{"compound": "cubic MgTe₂ (110) on a cubic CaS (100) substrate", "method": "r2SCAN+rVV10", "work of interfacial separation [J/m²]": 0.361, "shortest interatomic distance across the interface [Å]": 2.52, "interface dipole [eV]": 1.24}
{"compound": "tetragonal BaSe₃ (001) with a TiSi₂ (010) [Cmcm] overlayer, coincidence cell 2", "method": "r2SCAN+rVV10 with HSE06 band edges", "remark": "this method failed a lab check: a barrier's change between two metals on one substrate", "Schottky barrier to the conduction band [eV]": 0.351, "Schottky barrier to the valence band [eV]": 1.51}
{"compound": "AlGa–amorphous ZrO₂ interface", "method": "r²SCAN", "remark": "a learned potential made the glass; this method failed a lab check: effective work function on HfO₂", "eWF [eV]": 3.75}
{"compound": "cubic YH₂ (111) on a hexagonal MoSe₂ (0001) substrate, coincidence cell 2", "method": "r2SCAN+rVV10", "remark": "this method failed a lab check: work of separation", "work of interfacial separation [J/m²]": 0.679}
{"compound": "Sr₀.₅Ca₀.₅SnO₃–LaScO₃ heterointerface (substrate: Sr₀.₅Ca₀.₅SnO₃(001))", "method": "a dielectric-dependent hybrid + SOC", "remark": "this method failed a lab check: barrier for electrons", "conduction band offset (LaScO₃ relative to Sr₀.₅Ca₀.₅SnO₃) [eV]": 2.34}
{"compound": "monoclinic MoTe₂ (001) on an orthorhombic Ag₃PS₄ (110) substrate", "method": "r2SCAN+rVV10", "shortest interatomic distance across the interface [Å]": 2.84, "interface dipole [eV]": -0.748}
{"compound": "InGaAs (In fraction 0.0625)–In₀.₅Ga₀.₅As₀.₆₈₇₅P₀.₃₁₂₅ heterointerface (substrate: GaP₀.₅Sb₀.₅(001))", "method": "HSE06 + SOC", "conduction band offset (In₀.₅Ga₀.₅As₀.₆₈₇₅P₀.₃₁₂₅ relative to In₀.₀₆₂₅Ga₀.₉₃₇₅As) [eV]": -0.0370, "valence band offset (In₀.₀₆₂₅Ga₀.₉₃₇₅As relative to In₀.₅Ga₀.₅As₀.₆₈₇₅P₀.₃₁₂₅) [eV]": 0.149, "computed Eg(In₀.₀₆₂₅Ga₀.₉₃₇₅As) [eV]": 0.943, "computed Eg(In₀.₅Ga₀.₅As₀.₆₈₇₅P₀.₃₁₂₅) [eV]": 1.05}
{"compound": "Fm-3m ScSe(100) on F-43m InSb(110)", "method": "r2SCAN+rVV10", "remark": "this method failed a lab check: work of separation", "work of interfacial separation [J/m²]": 0.717}
{"compound": "Er₂MgSi₂", "space_group": "P4/mbm", "system": "(210) facet", "method": "r²SCAN", "workfunction [eV]": 4.08}
{"compound": "rhombohedral RbNdSe₂ (101̄1)/tetragonal CuInSe₂ (110) heterointerface", "method": "r2SCAN+rVV10 with HSE06 band edges", "remark": "4f levels left out", "valence band offset (RbNdSe₂ relative to CuInSe₂) [eV]": -0.557, "conduction band offset (RbNdSe₂ relative to CuInSe₂) [eV]": 1.21}
{"compound": "monoclinic NiWO₄ (010) with a rhombohedral Bi (011̄2) overlayer", "method": "r2SCAN+rVV10 with HSE06 band edges", "remark": "this method failed a lab check: a barrier's change between two metals on one substrate", "Schottky barrier to the conduction band [eV]": 1.20, "Schottky barrier to the valence band [eV]": 2.69}
{"compound": "hexagonal Be (0001) on a tetragonal Ca₄Bi₂O (001) substrate", "method": "r2SCAN+rVV10", "shortest interatomic distance across the interface [Å]": 2.72, "interface dipole [eV]": 2.06}
{"compound": "tetragonal ZnF₂ (100) on an orthorhombic InI (001) substrate, coincidence cell 3", "method": "r2SCAN+rVV10", "work of interfacial separation [J/m²]": 0.457, "shortest interatomic distance across the interface [Å]": 2.36, "interface dipole [eV]": 1.11}
{"compound": "cubic Ca (111) on a cubic CoSi₂ (111) substrate, coincidence cell 2", "method": "r2SCAN+rVV10", "work of interfacial separation [J/m²]": 3.14, "shortest interatomic distance across the interface [Å]": 2.94, "contact potential Vc [eV]": -1.96}
{"compound": "SrSc₄Pt₅", "space_group": "P4/mmm", "method": "r2SCAN+rVV10", "modulus of elasticity in shear [GPa]": 46, "E-modulus [GPa]": 123}
{"compound": "TiO₂ (100) [P4₂/mnm] with a hexagonal Mg (101̄1) overlayer", "method": "r2SCAN+rVV10 with HSE06 band edges", "remark": "this method failed a lab check: a barrier's change between two metals on one substrate", "Schottky barrier to the conduction band [eV]": 0.468, "Schottky barrier to the valence band [eV]": 2.91}